Q: What does PBE+D3(BJ) give for a free-standing 2D crystal of ordered In$_{0.75}$Ga$_{0.25}$Se in #6 (number of layers: 1)?
A: The mean nearest-neighbor separation is 2.589 Å, the thickness d from the bottommost to the topmost atom is 5.375 Å, the cell parameter a is 3.956 Å and the b-axis lattice constant is 6.868 Å.

Q: What does MS2 give for a neutral vacancy on the N sublattice (VN) in a sheet of boron nitride (32-atom simulation cell)?
A: The valence band maximum below the vacuum level is 3.07 eV.